DFT results

compound  case  method  remark  O 1s XPS peak position on a binding-energy scale zeroed at the adsorbate-free surface's vacuum level and calibrated with one measured line [eV]  O 1s CLS relative to the substrate component [eV]
low-cristobalite SiO2 (101) facet terminated by single silanols at 4.9/nm²  O atom (in C2F3O2; bonded to C; accepting an H bond from O) of the adsorbed product of the step OH* + CF3COOH → O2CCF3* + H2O, areal coverage of 0.61 per square nanometer  PBEsol ΔSCF on r²SCAN+rVV10 geometries  its lab check passed, but had no case like this; the product may have lower forms  538.59  0.65